GGA-PBE predicts that a (10-10) film of Sc2In (about 9 Å thick, with Hf for the outermost Sc) has a workfunction of 4.0 eV.